Simulation summary

| Crystal | Space group | System | Theory | Formation energy [eV/atom] | expt. |
|---|---|---|---|---|---|
| ordered Cd0.5Zn0.5Te | P-4m2, No. 115 | - | r2SCAN meta-GGA | -0.56 | - |
| Sc6Te2Se | C2/m | - | r2SCAN meta-GGA | -1.00 | - |
| Ag2ZnSiS4 | Pc | - | r2SCAN meta-GGA | -0.62 | - |
| YZrN2 | R-3m, No. 166 | - | DFT (PBEsol) | -1.93 | - |
| Cu2MgSiTe3Se | Cm, No. 8 | - | r²SCAN+rVV10 | -0.38 | - |
| Sc7TiB16 | P6/mmm, No. 191 | - | r2SCAN meta-GGA | -0.93 | - |
| Fe3Al2Ge | P63/mmc, No. 194 | - | r2SCAN meta-GGA | -0.14 | - |
| K2TiO3 | Cmcm | - | r2SCAN meta-GGA | -2.65 | formation enthalpy -1610 kJ/mol, or -2.781 eV/atom |
| Y4TiN4 | I4/m | - | r2SCAN meta-GGA | -1.63 | - |
| RuTe7Se32 | P1, No. 1 | - | r²SCAN+rVV10 | 0.09 | - |
| Sc2Ag2Zn15 | R-3m, No. 166 | - | r2SCAN meta-GGA | -0.20 | - |
| La4GeTe3 | Cmmm, No. 65 | - | r²SCAN+rVV10 | -1.71 | - |
| GeC6P2H18Cl4 | P21/c | - | r²SCAN+rVV10 | -0.40 | - |
| Y4In2O9 | P21/c, No. 14 | - | r2SCAN meta-GGA | -3.07 | - |
| La2GaSe | Cmcm | - | r2SCAN meta-GGA | -1.47 | - |
| CaCu2Si | P21/c | - | r2SCAN meta-GGA | -0.31 | - |
| CdFe2O(PO4)2 | Pnma, No. 62 | - | r²SCAN+U | -2.12 | - |
| BaMnGaF7 | C2/c, No. 15 | - | r²SCAN+U | -3.37 | - |
| Mg2VN3 | C2/c, No. 15 | - | r2SCAN meta-GGA | -1.01 | - |
| Hf24SnSi15 | Imm2 | - | r2SCAN meta-GGA | -0.80 | - |
| LaCu5Si3 | Pnma, No. 62 | - | r2SCAN meta-GGA | -0.32 | - |
| RhGeTe | Pbca, No. 61 | - | r2SCAN meta-GGA | -0.52 | - |
| Y6Bi17RhO36 | P1, No. 1 | NM calculation | r2SCAN meta-GGA | -1.84 | - |
| PdGeS3 | C2/m, No. 12 | - | r²SCAN+rVV10 | -0.43 | - |